First-principles data

When CrICl (Pmmn) is calculated with r2SCAN+rVV10, the formation energy is -0.97 eV/atom.

When Ti4Au5C3 (P63/mmc) is calculated with r²SCAN, the formation energy is -0.61 eV/atom.

When LiSrBiMoO6 (#4) is calculated with r²SCAN, the formation energy is -2.24 eV/atom.

When SnSi2O6 (C2) is calculated with r²SCAN, the formation energy is -2.49 eV/atom.

When CsNaSnSi5As6 (#11) is calculated with r²SCAN, the formation energy is -0.28 eV/atom.

We ran r²SCAN on Na9Ir8O24 (P-1) and found that its formation energy is -1.20 eV/atom.

When SrCaNi3 (#164) is calculated with r2SCAN+rVV10, the formation energy is -0.04 eV/atom.

When BiNbO5 (#9) is calculated with r²SCAN, the formation energy is -1.82 eV/atom.

When Li2Mo2O7 (lithium dimolybdate) (#2) is calculated with r2SCAN+U+rVV10, the formation energy is -2.05 eV/atom.

We ran r²SCAN on Ag4TeO5 (#15) and found that its formation energy is -0.54 eV/atom.

We ran r²SCAN on La3Ni (Pnma) and found that its formation energy is -0.17 eV/atom. Measurements on La3Ni (Pnma) find a formation enthalpy of -52.1 kJ/mol.

When CoTa2F12·2H2O (P-1) is calculated with r2SCAN+rVV10, the formation energy is -2.66 eV/atom.